Simulation summary

An O atom (bonded to 1 In and 3 Zn; 2.95 Å from the defect) at an O vacancy (charge +2; the missing O was bonded to 1 In, 1 Ga and 1 Zn; nearest metals Zn at 2.2 Å, In at 2.2 Å, Ga at 2.3 Å, Zn at 3.3 Å and In at 3.4 Å) in non-crystalline In–Ga–Zn oxide with [In]:[Ga]:[Zn] = 4:2:3 was studied in r²SCAN (remark: such values missed their lab check; a learned potential made the glass; the sign means little, as η is near 1), where its ¹⁷O quadrupolar coupling constant C_Q equals 1.89 MHz and its asymmetry parameter of the nuclear quadrupole interaction equals 0.94. An O atom (bonded to 1 Ga and 3 Zn; 3.20 Å from the defect) at an O vacancy holding two H (charge +2; as one H on metal and a hydroxyl; the missing O was bonded to 2 In, 1 Ga and 1 Zn; nearest metals Ga at 1.9 Å, Zn at 2.1 Å, In at 2.3 Å, In at 2.5 Å and Zn at 3.3 Å) in a-InGaZnO4 obtained at a quenching rate of 3 K ps⁻¹ was studied in LAK on r2SCAN geometries (remark: such values missed their lab check; a learned potential made the glass), where its ¹⁷O quadrupolar coupling constant C_Q equals 2.59 MHz. An O atom (bonded to 2 In and 2 Zn; 3.80 Å from the defect) at interstitial H (charge -1; as a hydroxyl; nearest metals Zn at 2.3 Å, Zn at 2.5 Å, Zn at 2.6 Å, In at 2.7 Å and Zn at 3.0 Å) in amorphous indium zinc oxide with an atomic In:Zn ratio of 1:3 was studied in HSE06 on r2SCAN geometries (remark: such values missed their lab check; a learned potential made the glass; it may ionize in a larger cell; metals trap two of the electrons, and in HSE06 such forms are almost never as stable as charge +1), where its ¹⁷O quadrupolar coupling constant C_Q equals 3.39 MHz. Within r²SCAN, an O atom (bonded to 4 In; 2.90 Å from the defect) at an O vacancy (charge +2; the missing O was bonded to 4 In; nearest metals In at 2.0 Å, In at 2.1 Å, In at 2.3 Å, In at 2.6 Å and In at 3.4 Å) in amorphous indium zinc oxide with an atomic In:Zn ratio of 2:1 (remark: such values missed their lab check; a learned potential made the glass) is found to have a ¹⁷O quadrupolar coupling constant C_Q of 1.78 MHz and an asymmetry parameter of the nuclear quadrupole interaction of 0.70. Within r²SCAN, an O atom (bonded to 2 In and 2 Zn at 1.96 to 2.25 Å) in amorphous indium zinc oxide with an atomic In:Zn ratio of 1:1 (quenched sample no. 3, free of defects) (remark: such values missed their lab check; a learned potential made the glass) is found to have a ¹⁷O quadrupolar coupling constant C_Q of 3.79 MHz and an asymmetry parameter of the nuclear quadrupole interaction of 0.75. Within HSE06 on r2SCAN geometries, an O atom (bonded to 2 Ga and 1 Zn; 2.56 Å from the defect) at an O vacancy (charge +2; the missing O was bonded to 3 Ga; nearest metals Ga at 2.4 Å, Ga at 2.5 Å, Ga at 2.6 Å, Ga at 2.8 Å and Zn at 3.0 Å) in amorphous gallium zinc oxide with an atomic Ga:Zn ratio of 2:1 (remark: such values missed their lab check; a learned potential made the glass; includes a lasting rearrangement of the glass) is found to have a ¹⁷O quadrupolar coupling constant C_Q of 5.49 MHz. An O atom (bonded to 1 In, 1 Ga and 2 Zn; 3.98 Å from the defect) at interstitial H (charge +1; as a hydroxyl; nearest metals Zn at 2.4 Å, Zn at 2.6 Å, Zn at 2.9 Å, In at 2.9 Å and In at 3.4 Å) in amorphous In-Ga-Zn oxide (In:Ga:Zn = 1:1:2) was studied in LAK on r2SCAN geometries (remark: such values missed their lab check; a learned potential made the glass; the sign means little, as η is near 1), where its ¹⁷O quadrupolar coupling constant C_Q equals 3.40 MHz. Within LAK on r2SCAN geometries, an O atom (bonded to 2 In and 2 Zn; 2.91 Å from the defect) at an O vacancy holding one H (charge +1; as H on metal; the missing O was bonded to 3 In and 1 Zn; nearest metals In at 2.0 Å, In at 2.4 Å, In at 2.5 Å, Zn at 2.9 Å and In at 3.4 Å) in non-crystalline In–Ga–Zn oxide with [In]:[Ga]:[Zn] = 5:1:3 (remark: such values missed their lab check; a learned potential made the glass; the structure isn't a minimum in HSE06) is found to have a ¹⁷O quadrupolar coupling constant C_Q of 2.49 MHz. An O atom (bonded to 1 In and 3 Zn; 3.37 Å from the defect) at an O vacancy (charge 0; the missing O was bonded to 2 In and 2 Zn; nearest metals Zn at 1.6 Å, In at 1.7 Å, In at 2.4 Å, Zn at 2.4 Å and Zn at 3.7 Å) in amorphous In-Ga-Zn oxide (In:Ga:Zn = 2:1:3) was studied in HSE06 on r2SCAN geometries (remark: such values missed their lab check; a learned potential made the glass), where its ¹⁷O quadrupolar coupling constant C_Q equals -2.69 MHz. An O atom (bonded to 2 In and 1 Zn; to 2 In and 2 Zn without the defect; 2.73 Å from the defect) at an O vacancy holding one H (charge -1; as H on metal; the missing O was bonded to 2 In and 2 Zn; nearest metals In at 1.6 Å, In at 1.9 Å, In at 2.5 Å, Zn at 2.5 Å and Zn at 2.8 Å) in non-crystalline In–Ga–Zn oxide with [In]:[Ga]:[Zn] = 5:1:6 was studied in HSE06 on r2SCAN geometries (remark: such values missed their lab check; a learned potential made the glass; it may ionize in a larger cell; metals trap two of the electrons, and in HSE06 such forms are almost never as stable as charge +1; includes a lasting rearrangement of the glass), where its ¹⁷O quadrupolar coupling constant C_Q equals 2.70 MHz. Within HSE06 on r2SCAN geometries, an O atom (bonded to 1 In and 2 Zn; 3.33 Å from the defect) at an O vacancy (charge +2; the missing O was bonded to 1 In and 2 Ga; nearest metals Ga at 2.2 Å, In at 2.6 Å, Ga at 3.0 Å, Zn at 3.4 Å and In at 3.5 Å) in non-crystalline In–Ga–Zn oxide with [In]:[Ga]:[Zn] = 1:3:2 (remark: such values missed their lab check; a learned potential made the glass; includes a lasting rearrangement of the glass) is found to have a ¹⁷O quadrupolar coupling constant C_Q of 5.71 MHz. Within r²SCAN, an O atom (bonded to 4 Zn; 3.57 Å from the defect) at an O vacancy (charge +2; the missing O was bonded to 4 Zn; nearest metals Zn at 2.1 Å, Zn at 2.3 Å, Zn at 2.3 Å, Zn at 2.4 Å and Zn at 2.9 Å) in amorphous gallium zinc oxide with an atomic Ga:Zn ratio of 1:5 (remark: such values missed their lab check; a learned potential made the glass) is found to have a ¹⁷O quadrupolar coupling constant C_Q of -1.24 MHz and an asymmetry parameter of the nuclear quadrupole interaction of 0.45. Within HSE06 on r2SCAN geometries, an O atom (bonded to 2 In and 1 Ga; 3.74 Å from the defect) at interstitial H (charge -1; as H on metal; nearest metals Ga at 1.7 Å, In at 2.0 Å, Ga at 3.3 Å, In at 3.3 Å and In at 3.4 Å) in amorphous indium gallium oxide with an atomic In:Ga ratio of 1:1 (remark: such values missed their lab check; a learned potential made the glass; usually not the lowest form at this charge) is found to have a ¹⁷O quadrupolar coupling constant C_Q of 3.98 MHz. Within r²SCAN, an O atom (of a hydroxyl; neighbours Zn at 1.90 Å (which has 4 O), In at 2.10 Å (6 O); H at 1.011 Å; 1.01 Å from the defect) at interstitial H (charge -1; as a hydroxyl; nearest metals Zn at 2.3 Å, Zn at 2.4 Å, In at 2.5 Å, In at 2.7 Å and In at 3.3 Å) in non-crystalline In–Ga–Zn oxide with [In]:[Ga]:[Zn] = 2:1:2 (remark: such values missed their lab check; a learned potential made the glass; metals trap two of the electrons, and in HSE06 such forms are almost never as stable as charge +1; includes a lasting rearrangement of the glass) is found to have a ¹⁷O quadrupolar coupling constant C_Q of 3.97 MHz and an asymmetry parameter of the nuclear quadrupole interaction of 0.58. Within r²SCAN, an O atom (bonded to 1 In, 1 Ga and 1 Zn at 1.81 to 2.17 Å) (the higher in coupling of 2 such) in amorphous In-Ga-Zn oxide (In:Ga:Zn = 3:1:2) (defect-free, quenched sample 7) (remark: such values missed their lab check; a learned potential made the glass) is found to have a ¹⁷O quadrupolar coupling constant C_Q of 5.21 MHz and an asymmetry parameter of the nuclear quadrupole interaction of 0.40. Within r²SCAN, an O atom (bonded to 3 Ga at 1.84 to 1.89 Å) in amorphous-phase Ga2O3 (quenched sample no. 1, free of defects) (remark: such values missed their lab check; a learned potential made the glass) is found to have a ¹⁷O quadrupolar coupling constant C_Q of 5.73 MHz and an asymmetry parameter of the nuclear quadrupole interaction of 0.07. Within LAK on r2SCAN geometries, an O atom (bonded to 2 In and 1 Ga; 3.55 Å from the defect) at interstitial H (charge +1; as a hydroxyl; nearest metals Ga at 2.5 Å, Ga at 2.5 Å, In at 2.6 Å, Ga at 2.7 Å and In at 3.1 Å) in non-crystalline In–Ga–Zn oxide with [In]:[Ga]:[Zn] = 2:2:1 (remark: such values missed their lab check; a learned potential made the glass) is found to have a ¹⁷O quadrupolar coupling constant C_Q of 5.45 MHz. An O atom (bonded to 4 Zn; 2.70 Å from the defect) at interstitial H (charge +1; as a hydroxyl; nearest metals Zn at 2.4 Å, Zn at 2.5 Å, Zn at 2.6 Å, Zn at 2.6 Å and Zn at 2.7 Å) in amorphous indium zinc oxide with an atomic In:Zn ratio of 1:5 was studied in HSE06 on r2SCAN geometries (remark: such values missed their lab check; a learned potential made the glass; includes a lasting rearrangement of the glass), where its ¹⁷O quadrupolar coupling constant C_Q equals -1.32 MHz. Within r²SCAN, an O atom (bonded to 3 In and 1 Ga; 3.12 Å from the defect) at interstitial H (charge +1; as a hydroxyl; nearest metals In at 2.7 Å, In at 2.8 Å, In at 2.9 Å, In at 2.9 Å and In at 3.0 Å) in amorphous In-Ga-Zn oxide (In:Ga:Zn = 2:3:1) (remark: such values missed their lab check; a learned potential made the glass) is found to have a ¹⁷O quadrupolar coupling constant C_Q of 2.50 MHz and an asymmetry parameter of the nuclear quadrupole interaction of 0.79. An O atom (bonded to 2 In and 1 Ga; 2.87 Å from the defect) at an O vacancy holding two H (charge 0; as two H on metals; the missing O was bonded to 2 In, 1 Ga and 1 Zn; nearest metals Zn at 1.9 Å, Ga at 2.1 Å, In at 2.5 Å, In at 3.1 Å and In at 3.6 Å) in non-crystalline In–Ga–Zn oxide with [In]:[Ga]:[Zn] = 3:2:1 was studied in r²SCAN (remark: such values missed their lab check; a learned potential made the glass), where its ¹⁷O quadrupolar coupling constant C_Q equals 5.17 MHz and its asymmetry parameter of the nuclear quadrupole interaction equals 0.64. An O atom (bonded to 2 In and 1 Zn; 2.14 Å from the defect) at interstitial H (charge +1; as a hydroxyl; nearest metals Ga at 2.5 Å, Zn at 2.6 Å, In at 2.7 Å, In at 2.9 Å and In at 3.1 Å) in non-crystalline In–Ga–Zn oxide with [In]:[Ga]:[Zn] = 3:1:1 was studied in r²SCAN (remark: such values missed their lab check; a learned potential made the glass), where its ¹⁷O quadrupolar coupling constant C_Q equals 3.08 MHz and its asymmetry parameter of the nuclear quadrupole interaction equals 0.44. An O atom (bonded to 3 In at 2.02 to 2.18 Å) in amorphous In-Ga-Zn oxide (In:Ga:Zn = 10:1:1) (defect-free, quenched sample 3) was studied in HSE06 on r2SCAN geometries (remark: such values missed their lab check; a learned potential made the glass), where its ¹⁷O quadrupolar coupling constant C_Q equals 5.78 MHz. Within HSE06 on r2SCAN geometries, an O atom (bonded to 1 In and 2 Ga; 2.66 Å from the defect) at interstitial H (charge -1; as H on metal; nearest metals Ga at 1.5 Å, Ga at 2.5 Å, In at 2.5 Å, Ga at 3.0 Å and Ga at 3.2 Å) in amorphous indium gallium oxide with an atomic In:Ga ratio of 1:5 (remark: such values missed their lab check; a learned potential made the glass; usually not the lowest form at this charge; includes a lasting rearrangement of the glass) is found to have a ¹⁷O quadrupolar coupling constant C_Q of 5.50 MHz. Within HSE06 on r2SCAN geometries, an O atom (bonded to 2 In and 2 Ga at 1.95 to 2.28 Å) in non-crystalline In–Ga–Zn oxide with [In]:[Ga]:[Zn] = 4:1:1 (quenched sample no. 1, free of defects) (remark: such values missed their lab check; a learned potential made the glass) is found to have a ¹⁷O quadrupolar coupling constant C_Q of 1.91 MHz. An O atom (bonded to 2 In and 2 Ga; 3.92 Å from the defect) at interstitial H (charge -1; as a hydroxyl; nearest metals Ga at 2.4 Å, In at 2.5 Å, In at 2.8 Å, Ga at 2.9 Å and Ga at 3.0 Å) in amorphous In-Ga oxide (In:Ga = 1:2) was studied in r²SCAN (remark: such values missed their lab check; a learned potential made the glass; it may ionize in a larger cell; metals trap two of the electrons, and in HSE06 such forms are almost never as stable as charge +1), where its ¹⁷O quadrupolar coupling constant C_Q equals -2.95 MHz and its asymmetry parameter of the nuclear quadrupole interaction equals 0.41. Within LAK on r2SCAN geometries, an O atom (bonded to 1 Ga and 2 Zn; 2.67 Å from the defect) at interstitial H (charge -1; as a hydroxyl; nearest metals Zn at 2.4 Å, Zn at 2.5 Å, Zn at 2.6 Å, Ga at 2.6 Å and Zn at 3.0 Å) in non-crystalline In–Ga–Zn oxide with [In]:[Ga]:[Zn] = 1:3:6 (remark: such values missed their lab check; a learned potential made the glass; metals trap two of the electrons, and in HSE06 such forms are almost never as stable as charge +1; includes a lasting rearrangement of the glass) is found to have a ¹⁷O quadrupolar coupling constant C_Q of -3.90 MHz. Within LAK on r2SCAN geometries, an O atom (bonded to 1 In and 2 Ga; 2.50 Å from the defect) at interstitial H (charge -1; as H on metal; nearest metals Ga at 1.5 Å, Ga at 2.7 Å, In at 2.8 Å, Ga at 3.0 Å and Ga at 3.0 Å) in non-crystalline In–Ga–Zn oxide with [In]:[Ga]:[Zn] = 1:2:1 (remark: such values missed their lab check; a learned potential made the glass; usually not the lowest form at this charge; includes a lasting rearrangement of the glass) is found to have a ¹⁷O quadrupolar coupling constant C_Q of 5.25 MHz. An O atom (bonded to 2 In and 1 Ga; 3.38 Å from the defect) at interstitial H (charge -1; as H on metal; nearest metals In at 1.9 Å, In at 1.9 Å, In at 2.9 Å, Zn at 3.3 Å and Ga at 3.4 Å) in amorphous In-Ga-Zn oxide (In:Ga:Zn = 2:1:1) was studied in HSE06 on r2SCAN geometries (remark: such values missed their lab check; a learned potential made the glass; usually not the lowest form at this charge), where its ¹⁷O quadrupolar coupling constant C_Q equals 3.44 MHz. Within LAK on r2SCAN geometries, an O atom (bonded to 4 In at 2.12 to 2.40 Å) in amorphous-phase In2O3 (quenched sample no. 1, free of defects) (remark: such values missed their lab check; a learned potential made the glass; the sign means little, as η is near 1) is found to have a ¹⁷O quadrupolar coupling constant C_Q of 1.88 MHz. Within LAK on r2SCAN geometries, an O atom (bonded to 4 In; to 3 In without the defect; 2.84 Å from the defect) at interstitial H (charge -1; as H on metal; nearest metals In at 1.8 Å, In at 2.0 Å, Ga at 2.4 Å, In at 2.9 Å and In at 3.5 Å) in amorphous indium gallium oxide with an atomic In:Ga ratio of 3:1 (remark: such values missed their lab check; a learned potential made the glass; usually not the lowest form at this charge; includes a lasting rearrangement of the glass; the sign means little, as η is near 1) is found to have a ¹⁷O quadrupolar coupling constant C_Q of -1.39 MHz.